Calculated properties

## intermediate in the aqueous cleavage of the Al-N bond of [Al(OH)3-NH2]⁻ (a cluster model of AlN in an alkali) by HF2⁻, 3 further explicit waters, etchant at 1 mol/L, a path on which the metal first binds the new group; at this point: with the bond whole and a new group other than water on the metal
B3LYP-D4/C-PCM results
remark: continuum solvation is poor at so high a charge
Al–N distance to the leaving group: 2.074 Å
Al–F bond distance (new bond): 1.833 Å
angle between the newly formed bond and the leaving-group bond: 176 °

## gaseous Al(N(CH3)2)2I
PBE0-D3(BJ) results
center-to-ligand Al-N distance: 1.767 Å
center-to-ligand Al-I distance: 2.483 Å
Knizia IAO charge on the central Al atom: 0.97 e
central-atom Al net charge from Bader charge analysis: 2.36 e

## gaseous AlH2(N(CH3)2)
PBE0-D3(BJ) results
center-to-ligand Al-N distance: 1.771 Å
center-to-ligand Al-H distance: 1.582 Å
Knizia IAO charge on the central Al atom: 0.81 e
central-atom Al net charge from Bader charge analysis: 2.27 e

## intermediate of the gas-phase ligand exchange Cu(iPr-amd) + Al(CH3)3 → Cu(CH3) + Al(iPr-amd)(CH3)2, singlet, with both the old and the new bonds; iPr-amd: N,N'-diisopropylacetamidinate
ωB97X-D3(BJ) results
r(Al–N) for the bond made in the reaction: 1.97 Å
Al–N Mayer BO (bond made in the reaction): 0.64

## gaseous Al(NMe2)2
PBE0-D3(BJ) results
d(Al-N), centre to ligand: 1.789 Å
IAO net atomic charge on the central aluminum atom: 0.76 e
central-atom Al charge from Bader charge analysis: 1.62 e

## reactant complex of the gas-phase ligand exchange Nb((CH3)3CN)(N(CH3)2)3 + AlH3 → NbH((CH3)3CN)(N(CH3)2)2 + AlH2(N(CH3)2), singlet
ωB97X-D3(BJ) results
r(Al–N) for the bond made in the reaction: 3.71 Å
Al–N Mayer BO (bond made in the reaction): 0.00

## gaseous Al(N(CH3)2)2(hfac), hfac: hexafluoroacetylacetonate
PBE0-D3(BJ) results
center-to-ligand Al-N distance: 1.776 Å
center-to-ligand Al-O distance: 1.856 Å
Knizia IAO charge on the central Al atom: 1.28 e
central-atom Al net charge from Bader charge analysis: 2.51 e

## first transition state in the aqueous cleavage of the Al-N bond of [Al(OH)3-NH2]⁻ (a cluster model of AlN in an alkali) by HF with H3O⁺, 3 further explicit waters, etchant at 1 mol/L, its parts already together, a path on which the metal first binds the new group; at this point: Al-F forms and 3 H transfers
B3LYP-D4/C-PCM results
Al–N distance to the leaving group: 1.977 Å
imaginary frequency (absolute value): 81 cm-1
bond-forming Al–F distance: 2.512 Å
attack angle relative to the bond to the leaving group: 174 °

## gas-phase ligand exchange via proton transfer AlCl3 + (CH3)3CNH2 → Al((CH3)3CNH)Cl2 + HCl
ωB97X-D3(BJ) results
length of the newly formed Al–N bond in the first product: 1.75 Å
MBO of the newly formed Al–N bond in product 1: 1.30
Hirshfeld stockholder charge on the first product's aluminum atom: 0.54 e
length of the new hydrogen–chlorine bond in the second reaction product: 1.28 Å
BO_Mayer(H–Cl) of the new bond in product 2: 0.99

## product complex of the gas-phase ligand exchange Ti(N(CH3)2)4 + Al(CH3)3 → Ti(N(CH3)2)3(CH3) + Al(N(CH3)2)(CH3)2, singlet
ωB97X-D3(BJ) results
r(Al–N) for the bond made in the reaction: 1.91 Å
Al–N Mayer BO (bond made in the reaction): 0.64

## gaseous Al(NMe2)2(OiPr)
PBE0-D3(BJ) results
d(Al-N), centre to ligand: 1.775 Å
d(Al-O), centre to ligand: 1.690 Å
IAO net atomic charge on the central aluminum atom: 1.27 e
central-atom Al charge from Bader charge analysis: 2.46 e

## gaseous Al(NH3)⁺, singlet, cation of: amminealuminium
ωB97X-D3(BJ) results
d(Al–N): 2.164 Å